Computed values

crystal	case	method	remark	result
rearranged bare (0001)-oriented beta-Si₃N₄ surface that has adsorbed 2.7 × 10¹⁴ HF molecules/cm²	reaction HF(g) → HF(surface, split or whole), 1.50 nm² slab cell	RPBE//r2SCAN+rVV10	not checked against measurements; a rebuilt layer, which a real surface needn't reach; its edge-sharing tetrahedra may be unusually reactive	mean reaction energy (from zero up to this coverage) -3.48 eV; mean reaction energy (from 1.3 per nm² up to this coverage) -3.32 eV
H-terminated Ge(111) (one H per top Ge atom) with 3.2 H per nm² additionally adsorbed	reaction H(g) → H(surface), 1.25 nm² slab cell	r2SCAN+rVV10	this method missed its lab check on metals; a rebuilt layer, which a real surface needn't reach	mean reaction energy (from zero up to this coverage) -2.07 eV
HCl-adsorbed anatase TiO₂(001) (7.0 HCl/nm², initially bare)	reaction HCl(g) → HCl(surface, split or whole), 1.28 nm² slab cell	r2SCAN+rVV10	not checked against measurements; a rebuilt layer, which a real surface needn't reach; the starting surface has a lower form	mean reaction energy (from zero up to this coverage) -1.29 eV; mean reaction energy (from 5.5 per nm² up to this coverage) -0.40 eV
F adsorbed on clean Ag(100), coverage 0.8 nm⁻²	reaction 1/2 F2(g) → F(surface), 1.33 nm² slab cell	RPBE//r2SCAN+rVV10	r2SCAN+rVV10 missed its lab check	mean reaction energy (from zero up to this coverage) -2.33 eV
Si(100) slab with I surface coverage of 6.8 atoms per square nanometre, built from the bare p(2×2) surface with buckled dimers	reaction 1/2 I2(g) → I(surface), 1.18 nm² slab cell	r2SCAN+rVV10	this method missed its lab check on metals	mean reaction energy (from zero up to this coverage) -1.93 eV; mean reaction energy (from 5.1 per nm² up to this coverage) -1.76 eV
O-substituted NbN(100) (1.3 N per nm² replaced, starting from the bare surface)	reaction N(surface) + 1/2 O2(g) → O(surface) + 1/2 N2(g), 0.78 nm² slab cell	r2SCAN+rVV10	not checked against measurements; a rebuilt layer, which a real surface needn't reach	mean reaction energy (from zero up to this coverage) -1.76 eV
bare GaAs(110) following chlorine adsorption, 4.4 × 10¹⁴ cm⁻² Cl added	reaction 1/2 Cl2(g) → Cl(surface), 1.35 nm² slab cell	RPBE//r2SCAN+rVV10	r2SCAN+rVV10 missed its lab check on metals; a rebuilt layer, which a real surface needn't reach	mean reaction energy (from 3.0 per nm² up to this coverage) -1.29 eV
initially bare α-quartz SiO2(0001), closed by siloxane bridges, after replacing 4.9 O per nm² by S	reaction O(surface) + H2S(g) → S(surface) + H2O(g), 1.44 nm² slab cell	r2SCAN+rVV10	not checked against measurements	mean reaction energy (from zero up to this coverage) 1.35 eV; mean reaction energy (from 3.5 per nm² up to this coverage) 1.16 eV
initially bare Au(111), after adsorbing 3.4 F per nm²	reaction 1/2 F2(g) → F(surface), 0.87 nm² cell	r2SCAN+rVV10	this method missed its lab check	mean reaction energy (from zero up to this coverage) -1.98 eV; mean reaction energy (from 1.1 per nm² up to this coverage) -1.95 eV
N adsorbed on clean Rh(100), coverage 0.9 nm⁻²	reaction N(g) → N(surface), 1.15 nm² slab cell	r2SCAN+rVV10	this method missed its lab check; its electronic state is in doubt	mean reaction energy (from zero up to this coverage) -5.50 eV
4H-SiC(000-1), with one H on each top C atom, after replacing 1.0 H per nm² by F	reaction H(surface) + HF(g) → F(surface) + H2(g), 0.98 nm² cell	RPBE//r2SCAN+rVV10	r2SCAN+rVV10 missed its lab check on metals; on the hexagonally stacked one of this polytype's two terraces	mean reaction energy (from zero up to this coverage) 1.44 eV
initially bare Mo(100), after adsorbing 7.6 Br per nm²	reaction 1/2 Br2(g) → Br(surface), 0.79 nm² cell	r2SCAN+rVV10	this method missed its lab check; r2SCAN+rVV10's magnetism here may be an artefact	mean reaction energy (from zero up to this coverage) -3.04 eV; mean reaction energy (from 5.1 per nm² up to this coverage) -2.62 eV